Within HSE06, interstitial vanadium in Si (charge +1, spin 2, about D2d symmetry, nucleus: Si with 4 Si at 2.33 to 2.35 Å, 4.81 Å from the atom with the most spin, mean of 4 alike) (remark: the ground state is unsure; the isotropic part lacks core polarization) is found to have a ²⁹Si principal hyperfine coupling constant (smallest in magnitude) of -4.83 MHz, a middle principal silicon-29 HFC value by magnitude of -4.90 MHz and a largest-magnitude principal component of A(²⁹Si) of -5.65 MHz.
A pair made of F substituting for C and a C-site vacancy in 4H-SiC (4H polytype, charge +2, spin 1/2, on the quasi-cubic site of C and the quasi-cubic site of C, about C1 symmetry, nucleus: Si with 3 C at 1.87 to 1.90 Å and 1 Si at 2.65 Å, with the most spin) was studied in HSE06 (remark: the isotropic part lacks core polarization), where its ²⁹Si principal hyperfine coupling constant (smallest in magnitude) equals -212 MHz, its middle principal silicon-29 HFC value by magnitude equals -215 MHz and its largest-magnitude principal component of A(²⁹Si) equals -316 MHz.
Within HSE06, Fe on Si's site in Si2N2O [Cmc21] (charge -2, spin 2, about C1 symmetry, nucleus: Si with 3 N at 1.64 to 1.75 Å and 1 O at 1.65 Å, 2.97 Å from the atom with the most spin) (remark: the isotropic part lacks core polarization) is found to have a ²⁹Si principal hyperfine coupling constant (smallest in magnitude) of -0.39 MHz, a middle principal silicon-29 HFC value by magnitude of -0.61 MHz and a largest-magnitude principal component of A(²⁹Si) of -1.93 MHz.
Within HSE06, Ge on Si's site in beta-Si3N4 [P63/m] (charge -1, spin 1/2, about Cs symmetry, nucleus: Si with 4 N at 1.70 to 1.75 Å, 3.15 Å from the atom with the most spin) (remark: this charge is never the stable one; the isotropic part lacks core polarization) is found to have a ²⁹Si principal hyperfine coupling constant (smallest in magnitude) of -19.5 MHz, a middle principal silicon-29 HFC value by magnitude of -19.6 MHz and a largest-magnitude principal component of A(²⁹Si) of -22.9 MHz.
Interstitial Ag in low quartz (SiO2) (charge +2, spin 1/2, about C2 symmetry, nucleus: Si with 4 O at 1.58 to 1.69 Å, 2.89 Å from the atom with the most spin, mean of 2 alike) was studied in HSE06 (remark: the isotropic part lacks core polarization), where its ²⁹Si principal hyperfine coupling constant (smallest in magnitude) equals 5.21 MHz, its middle principal silicon-29 HFC value by magnitude equals 5.63 MHz and its largest-magnitude principal component of A(²⁹Si) equals 6.63 MHz.
Within HSE06, a pair made of a Ge-site vacancy and interstitial F in zinc-blende SiGe (an ordered alloy, charge -2, spin 1/2, about Cs symmetry, nucleus: Si with 4 Ge at 2.40 Å, 6.13 Å from the atom with the most spin, mean of 2 alike) (remark: the isotropic part lacks core polarization) is found to have a ²⁹Si principal hyperfine coupling constant (smallest in magnitude) of -9.78 MHz, a middle principal silicon-29 HFC value by magnitude of -10.2 MHz and a largest-magnitude principal component of A(²⁹Si) of -13.6 MHz.